Computed values

According to DFT-r2SCAN, tetragonal La-Bi-Pb compound LaBi2Pb in P4/mmm, no. 123 has a density of states within about 0.4 eV of the Fermi level of 0.580 states/eV per atom and a highest zone-centre vibration of the computed cell of 99.31 cm⁻¹.

According to DFT-PBEsol, hexagonal hafnium molybdenum lead sulfide HfMoPb2S4 in P-6m2, no. 187 has a density of states within about 0.4 eV of the Fermi level of 0.477 states/eV per atom.

According to DFT-PBE, trigonal AlGa3N3P in P3m1, no. 156 has a density of states within about 0.4 eV of the Fermi level of 0.064 states/eV per atom.

At the DFT-PBE level, substitutional Pb on the Zr site (next to 6 N) in trigonal CHfN2Zr2 in P3m1, no. 156 (1 in 8) shows a density of states within about 0.4 eV of the Fermi level of 0.226 states/eV per atom.